r2SCAN+D3(BJ) gives tetragonal Bi2S2Te (I4_1md) an electron band mass of 0.57 m_0.

As measured, BaSnO3 (cubic perovskite, Pm-3m) has an electron mass of 0.19 m_e (film, 1.6e+19 carriers per cm³, at or below this carrier density). LDA+U predicts that BaSnO3 (I4/m) (on the lattice of BaTiO3) has an electron band mass of 0.33 m_0.

DFT-PBE gives monoclinic YIn2AlN4 (Pm) an electron band mass of 0.15 m_0.

DFT-PBEsol gives monoclinic Sb3Se4Br (C2/m) an electron band mass of 0.24 m_0.

WC predicts that tetragonal hafnium germanate (P-42_1m) has an electron band mass of 0.42 m_0.

PW91 predicts that orthorhombic HfZr3O8 (Pmmm) (remark: doubtful) has an electron band mass of 0.80 m_0.

TASK predicts that trigonal MgSiNSb (P3m1) has an electron band mass of 0.44 m_0.

DFT (LDA) predicts that an isolated sheet of Zr4S5Se3 (biaxial in-plane strain ε = +0.8%) (remark: doubtful) has an electron band mass of 0.44 m_0.